r²SCAN+rVV10 run on SiH3/monoclinic ZrO2(-111) adsorption system, bare surface, non-dissociative adsorption, θ = 0.75 nm⁻² finished: surface deformation energy = 1.26 eV, distortion energy of the adsorbate, E_dist,ads = 0.02 eV, interaction energy between the deformed adsorbate and the deformed surface = -3.03 eV, nonlocal dispersion contribution to the adsorption energy = -0.20 eV, zero-point vibrational energy difference upon adsorption = 0.15 eV, highest harmonic vibrational frequency of the adsorbate = 2214 cm^-1
r²SCAN+rVV10 run on GeH4/Si0.5Ge0.5(100) with OH bonded to the dimer Si and H bonded to the dimer Ge, alternating from side to side along the row, non-dissociative adsorption, θ = 0.82 nm⁻² (remark: one random arrangement of the alloy) finished: surface deformation energy = 0.01 eV, distortion energy of the adsorbate, E_dist,ads = 0.01 eV, interaction energy between the deformed adsorbate and the deformed surface = -0.29 eV, nonlocal dispersion contribution to the adsorption energy = -0.16 eV, zero-point vibrational energy difference upon adsorption = 0.04 eV, highest harmonic vibrational frequency of the adsorbate = 2181 cm^-1
r²SCAN+rVV10 run on PH3 adsorbed on bare InAs(110), coverage 0.64 per nm², intact finished: surface deformation energy = 0.06 eV, distortion energy of the adsorbate, E_dist,ads = 0.08 eV, interaction energy between the deformed adsorbate and the deformed surface = -0.84 eV, nonlocal dispersion contribution to the adsorption energy = -0.16 eV, zero-point vibrational energy difference upon adsorption = 0.06 eV, highest harmonic vibrational frequency of the adsorbate = 2461 cm^-1
r²SCAN+rVV10 run on Ru(C5H5)2 adsorbed on the clean Pt(111) surface, non-dissociative adsorption, θ = 0.94 nm⁻² (remark: the program warned about an electronic state; partly dissociated, with a bond stretched by over 18%) finished: surface deformation energy = 0.30 eV, distortion energy of the adsorbate, E_dist,ads = 6.56 eV, interaction energy between the deformed adsorbate and the deformed surface = -9.10 eV, nonlocal dispersion contribution to the adsorption energy = -1.13 eV
r²SCAN+rVV10 run on W(CO)6 adsorbed on the clean Ti(0001) surface, non-dissociative adsorption, θ = 0.84 nm⁻² (remark: may include a change of the slab's magnetic state; the slab's magnetism is unchecked; the slab's magnetism is probably much exaggerated) finished: surface deformation energy = 1.34 eV, distortion energy of the adsorbate, E_dist,ads = 14.72 eV, interaction energy between the deformed adsorbate and the deformed surface = -27.45 eV, nonlocal dispersion contribution to the adsorption energy = -1.00 eV
r²SCAN+rVV10 run on Sn(NMe2)4 adsorbed on Ge(100)-(2×1), with one OH and one H on each dimer, and every OH on the same side of the row, coverage 0.78 per nm², intact (remark: at best metastable, as a reacted form is lower in r2SCAN+rVV10) finished: surface deformation energy = 0.22 eV, distortion energy of the adsorbate, E_dist,ads = 0.28 eV, interaction energy between the deformed adsorbate and the deformed surface = -1.64 eV, nonlocal dispersion contribution to the adsorption energy = -0.64 eV
r²SCAN+rVV10 run on hexafluoroacetylacetone (enol) adsorbed on bare hexagonal La2O3(0001), coverage 0.83 per nm², intact finished: surface deformation energy = 1.32 eV, distortion energy of the adsorbate, E_dist,ads = 2.03 eV, interaction energy between the deformed adsorbate and the deformed surface = -5.73 eV, nonlocal dispersion contribution to the adsorption energy = -0.66 eV
r²SCAN+rVV10 run on WF6 adsorbed on AlN(0001), with OH on three in four of the top Al atoms and H2O on the rest, coverage 1.00 per nm², intact (remark: the slab has an unscreened polarization field; the surface is metastable, as it has a lower form; a bond of the surface opens) finished: surface deformation energy = 3.18 eV, distortion energy of the adsorbate, E_dist,ads = 3.63 eV, interaction energy between the deformed adsorbate and the deformed surface = -8.62 eV, nonlocal dispersion contribution to the adsorption energy = -0.41 eV
r²SCAN+rVV10 run on MgCp2 adsorbed on bare monoclinic HfO2(-111), non-dissociative adsorption, θ = 0.76 nm⁻² (remark: partly dissociated, with a bond stretched by over 18%) finished: surface deformation energy = 1.74 eV, distortion energy of the adsorbate, E_dist,ads = 3.37 eV, interaction energy between the deformed adsorbate and the deformed surface = -7.67 eV, nonlocal dispersion contribution to the adsorption energy = -0.90 eV
r²SCAN+rVV10 run on SiMe3Cl adsorbed on bare Si(111), with adatoms and rest atoms (2×2), non-dissociative adsorption, θ = 0.65 nm⁻² (remark: at best metastable, as a reacted form is lower in r2SCAN+rVV10) finished: surface deformation energy = 0.00 eV, distortion energy of the adsorbate, E_dist,ads = 0.01 eV, interaction energy between the deformed adsorbate and the deformed surface = -0.47 eV, nonlocal dispersion contribution to the adsorption energy = -0.28 eV
r²SCAN+rVV10 run on Ru(EtCp)2 adsorbed on bare Cu (100), non-dissociative adsorption, θ = 0.99 nm⁻² (remark: partly dissociated, with a bond stretched by over 18%) finished: surface deformation energy = 0.14 eV, distortion energy of the adsorbate, E_dist,ads = 5.68 eV, interaction energy between the deformed adsorbate and the deformed surface = -7.02 eV, nonlocal dispersion contribution to the adsorption energy = -1.20 eV
r²SCAN+rVV10 run on Ta(NMe2)5 adsorbed on fluorinated anatase TiO2(101), with 5.2 terminal F and 5.2 bridging F per nm², non-dissociative adsorption, θ = 0.86 nm⁻² (remark: the gap nearly closes, so it's sensitive to the cell and method) finished: surface deformation energy = 0.79 eV, distortion energy of the adsorbate, E_dist,ads = 0.86 eV, interaction energy between the deformed adsorbate and the deformed surface = -3.36 eV, nonlocal dispersion contribution to the adsorption energy = -0.82 eV
r²SCAN+rVV10 run on RuCp2 adsorbed on α-cristobalite SiO2(101) with 4.9 NH2 per nm², non-dissociative adsorption, θ = 0.61 nm⁻² (remark: the surface is metastable, as it has a lower form) finished: surface deformation energy = 0.02 eV, distortion energy of the adsorbate, E_dist,ads = 0.03 eV, interaction energy between the deformed adsorbate and the deformed surface = -0.83 eV, nonlocal dispersion contribution to the adsorption energy = -0.46 eV
r²SCAN+rVV10 run on MoO2Cl2 adsorbed on the clean Nb(110) surface, non-dissociative adsorption, θ = 0.81 nm⁻² (remark: partly dissociated, with a bond stretched by over 18%) finished: surface deformation energy = 0.62 eV, distortion energy of the adsorbate, E_dist,ads = 9.38 eV, interaction energy between the deformed adsorbate and the deformed surface = -17.66 eV, nonlocal dispersion contribution to the adsorption energy = -0.70 eV, zero-point vibrational energy difference upon adsorption = -0.01 eV, highest harmonic vibrational frequency of the adsorbate = 478 cm^-1
r²SCAN+rVV10 run on MeCpPtMe3 adsorbed on clean Ta(110), non-dissociative adsorption, θ = 0.81 nm⁻² (remark: partly dissociated, with a bond stretched by over 18%; at best metastable, as a reacted form is lower in r2SCAN+rVV10) finished: surface deformation energy = 0.44 eV, distortion energy of the adsorbate, E_dist,ads = 4.07 eV, interaction energy between the deformed adsorbate and the deformed surface = -7.46 eV, nonlocal dispersion contribution to the adsorption energy = -0.93 eV
r²SCAN+rVV10 run on CH4 adsorbed at a fluorinated α-Al2O3(1-102) surface carrying 8.2 singly coordinated and 8.2 bridging F atoms per nm², non-dissociative adsorption, θ = 0.82 nm⁻² (remark: the surface is metastable, as it has a lower form) finished: surface deformation energy = 0.00 eV, distortion energy of the adsorbate, E_dist,ads = 0.00 eV, interaction energy between the deformed adsorbate and the deformed surface = -0.13 eV, nonlocal dispersion contribution to the adsorption energy = -0.09 eV, zero-point vibrational energy difference upon adsorption = 0.02 eV, highest harmonic vibrational frequency of the adsorbate = 3156 cm^-1
r²SCAN+rVV10 run on RuO4 on GaN(0001) with the top Ga atoms 75% NH2- and 25% NH3-covered, non-dissociative adsorption, θ = 0.95 nm⁻² (remark: the gap nearly closes, so it's sensitive to the cell and method; the slab has an unscreened polarization field) finished: surface deformation energy = 0.02 eV, distortion energy of the adsorbate, E_dist,ads = 0.01 eV, interaction energy between the deformed adsorbate and the deformed surface = -0.50 eV, nonlocal dispersion contribution to the adsorption energy = -0.24 eV, zero-point vibrational energy difference upon adsorption = 0.01 eV, highest harmonic vibrational frequency of the adsorbate = 977 cm^-1
r²SCAN+rVV10 run on TaCl5 adsorbed on bare Ni(111), coverage 1.20 per nm², intact finished: surface deformation energy = 0.26 eV, distortion energy of the adsorbate, E_dist,ads = 2.30 eV, interaction energy between the deformed adsorbate and the deformed surface = -5.61 eV, nonlocal dispersion contribution to the adsorption energy = -0.90 eV, zero-point vibrational energy difference upon adsorption = 0.00 eV, highest harmonic vibrational frequency of the adsorbate = 340 cm^-1
r²SCAN+rVV10 run on SiF4 on the clean wurtzite ZnO(10-10) surface, non-dissociative adsorption, θ = 0.75 nm⁻² finished: surface deformation energy = 0.80 eV, distortion energy of the adsorbate, E_dist,ads = 3.51 eV, interaction energy between the deformed adsorbate and the deformed surface = -6.21 eV, nonlocal dispersion contribution to the adsorption energy = -0.27 eV, zero-point vibrational energy difference upon adsorption = 0.02 eV, highest harmonic vibrational frequency of the adsorbate = 991 cm^-1
r²SCAN+rVV10 run on adsorbed Mo(CO)6 on hydroxylated bixbyite-type In2O3(111), 3.4 bridging OH/nm², non-dissociative adsorption, θ = 0.56 nm⁻² finished: surface deformation energy = 1.08 eV, distortion energy of the adsorbate, E_dist,ads = 1.76 eV, interaction energy between the deformed adsorbate and the deformed surface = -3.78 eV, nonlocal dispersion contribution to the adsorption energy = -0.57 eV
r²SCAN+rVV10 run on Hf(NMe2)4 adsorbed on a free monolayer of MoSe2, non-dissociative adsorption, θ = 0.66 nm⁻² finished: surface deformation energy = 0.00 eV, distortion energy of the adsorbate, E_dist,ads = 0.12 eV, interaction energy between the deformed adsorbate and the deformed surface = -0.83 eV, nonlocal dispersion contribution to the adsorption energy = -0.64 eV
r²SCAN+rVV10 run on PH3 on fluorinated MgO(111) exposing 13.1 bridging F per 100 Å², non-dissociative adsorption, θ = 1.09 nm⁻² finished: surface deformation energy = 0.00 eV, distortion energy of the adsorbate, E_dist,ads = 0.00 eV, interaction energy between the deformed adsorbate and the deformed surface = -0.14 eV, nonlocal dispersion contribution to the adsorption energy = -0.10 eV, zero-point vibrational energy difference upon adsorption = 0.03 eV, highest harmonic vibrational frequency of the adsorbate = 2403 cm^-1
r²SCAN+rVV10 run on CH4 on (2×2)-reconstructed InP(100) with one H per surface P dimer, non-dissociative adsorption, θ = 0.72 nm⁻² finished: surface deformation energy = 0.00 eV, distortion energy of the adsorbate, E_dist,ads = 0.00 eV, interaction energy between the deformed adsorbate and the deformed surface = -0.21 eV, nonlocal dispersion contribution to the adsorption energy = -0.13 eV, zero-point vibrational energy difference upon adsorption = 0.03 eV, highest harmonic vibrational frequency of the adsorbate = 3148 cm^-1